At the r2SCAN+rVV10 level, monoclinic ordered Si3Sb1.5As0.5 [No. 6] (temperature: 300) shows a lattice thermal conductivity along [001] at 300 K obtained by solving the BTE with r2SCAN force constants of 3.80 W/(m·K).
At the r2SCAN+rVV10 level, monoclinic AlSbSe [No. 6] shows an E_f of -0.56 eV per atom.
At the DFT-r2SCAN level, orthorhombic RbMnN2 [No. 64] shows a density ρ of 4.11 g/cm3, a signed distance to the hull of all other phases (positive above) of 6 meV per atom, a cohesive energy of 3.75 eV per atom and a Fermi-level density of states of 0.20 per eV per atom.
At the DFT-HSE06 level, monoclinic SnWMo2O8 [No. 8] shows a computed bandgap of 2.25 eV.
At the r2SCAN+rVV10 level, orthorhombic Li3Y4MgSn4Bi4 [No. 38] shows a density ρ of 6.86 g/cm3, a signed distance to the hull of all other phases (positive above) of 125 meV per atom, a cohesive energy of 3.64 eV per atom and a Fermi-level density of states of 0.40 per eV per atom.
At the linear response in r2SCAN level, trigonal MoTc6C [No. 156] shows a total EPC strength of 1.01.
According to DFT-HSE06, triclinic GeB2O5 [No. 1] has a magnetization M of 0.00 μ_B/atom.
At the DFT-r2SCAN level, AgZn4Pd2AuO8 [Pmmm] (temperature: 300) shows a r2SCAN-BTE phonon thermal conductivity at 300 K, maximised over all directions of 21.00 W/(m·K), a r2SCAN-BTE orientationally averaged lattice thermal conductivity at 300 K in the isotopically pure limit of 12.47 W/(m·K), a proportion of heat-carrying phonon scattering due to four-phonon interactions in an r2SCAN BTE calculation at 300 K of 9.2 %, a Λ_50 at 300 K (phonon BTE, r2SCAN) of 28.2 nm, a lattice contribution to the thermal conductivity along a at 300 K (Boltzmann transport, r2SCAN functional) of 21.00 W/(m·K) and a lattice contribution to the thermal conductivity along b at 300 K (Boltzmann transport, r2SCAN meta-GGA) of 8.41 W/(m·K).
At the DFT-r2SCAN level, Ag2AuSb [I4/mmm] shows a density ρ of 11.43 g/cm3, a signed distance to the hull of all other phases (positive above) of 102 meV per atom, a cohesive energy of 2.88 eV per atom and a Fermi-level density of states of 0.33 per eV per atom.
At the Boltzmann equation in PET-MAD, on a structure that the potential relaxed and DFT didn't level, monoclinic Lu2MoO6 [No. 13] (temperature: 300) shows a coherence (tunnelling) conductivity normalised to total κ_L at 300 K (BTE, MLIP force constants) of 13.64 %, a relative contribution of four-phonon processes to the scattering of heat-carrying modes at 300 K, from the Boltzmann transport equation with a machine-learned potential of 3.8 %, a thermal-conductivity-weighted median phonon mean free path at 300 K from the BTE with a machine-learning interatomic potential of 32.3 nm, a lattice contribution to the a-axis thermal conductivity at 300 K (MLFF + BTE) of 3.03 W/(m·K), a lattice thermal conductivity κ_b at 300 K from BTE calculations with an ML potential of 3.52 W/(m·K) and a lattice thermal conductivity along [001] at 300 K obtained by solving the BTE with MLIP force constants of 3.54 W/(m·K).
According to HSEsol, orthorhombic Ge15Si3Se28S8 [No. 25] has a computed bandgap of 1.09 eV.
According to r2SCAN+rVV10, rhombohedral ZnBeS2 [No. 160] has a density ρ of 3.42 g/cm3, a signed distance to the hull of all other phases (positive above) of 49 meV per atom and a cohesive energy of 3.99 eV per atom.
At the DFT-r2SCAN level, tetragonal NaFeNb2O6 [No. 137] (wavelength: 633, thickness: 10) shows a spectrally averaged (700–1350 nm) volume-normalised absorption of a small nanosphere in water of 24.5 μm² per μm³ and an imaginary part of the interband dielectric function averaged over 800–2500 nm of 4.1.
At the r2SCAN0 level, Rb3ReO5 [P2/c] shows a magnetization M of 0.00 μ_B/atom.
At the r2SCAN with independent particles and HSE06's gap level, monoclinic LiAgTiO3 [No. 12] (gap: HSE06, wavelength: 589, thickness: 500) shows a polarization-dependent absorption edge shift of 0.08 eV, an absorption coefficient at 589 nm of 0.00 per μm, a photovoltaic efficiency limit for an absorber thickness of 500 nm of 2.5 %, a high-frequency dielectric constant ε_∞ in the independent-particle approximation of 5.47 and a reciprocal dispersive power of 14.2.
According to DFT-r2SCAN, orthorhombic ZnSiN2 [Pna21] (temperature: 300, grain: 20) has a r2SCAN-BTE phonon thermal conductivity at 300 K, maximised over all directions of 60.21 W/(m·K), a r2SCAN-BTE orientationally averaged lattice thermal conductivity at 300 K in the isotopically pure limit of 57.55 W/(m·K), a proportion of heat-carrying phonon scattering due to four-phonon interactions in an r2SCAN BTE calculation at 300 K of 3.8 %, a Λ_50 at 300 K (phonon BTE, r2SCAN) of 728.8 nm, a lattice contribution to the thermal conductivity along a at 300 K (Boltzmann transport, r2SCAN functional) of 50.95 W/(m·K) and a lattice contribution to the thermal conductivity along b at 300 K (Boltzmann transport, r2SCAN meta-GGA) of 55.82 W/(m·K).